- CsKLaBiSe4 in P2/m: LDA (remark: doubtful: it includes the strain energy of another functional's geometry) mixing energy relative to Cs2LaBiSe4 and K2LaBiSe4 in the P2/m structure 22.83 meV atom⁻¹